First-principles data

Zr2Ge in I4/mmm / PBEsol / B0: 129 GPa
Zn2SnGeP4 in I-4 / r2SCAN / B0: 79 GPa
nitrogen(III) fluoride in P213 / r²SCAN+rVV10 / B0: 8 GPa
In3Se4 in C2/m / r²SCAN+rVV10 / B0: 47 GPa
NaCa3Zr4N8 in R-3m / PBEsol / B0: 162 GPa
CuMgHg2GaTe5 in C2 / r2SCAN / B0: 44 GPa
Cu5Ta3O10 in C2/m / r²SCAN+U / B0: 83 GPa
LiSc5Zr3N9 in Fmm2 / r2SCAN / B0: 214 GPa
IrGaSi in Cmce / r2SCAN / B0: 175 GPa
Cu2MnTi2O8 in Pmn21 / r²SCAN+U / B0: 149 GPa
CsTiBO4 in F-43m / r2SCAN / B0: 131 GPa
GdIr3O6 in C2/m / r2SCAN / B0: 150 GPa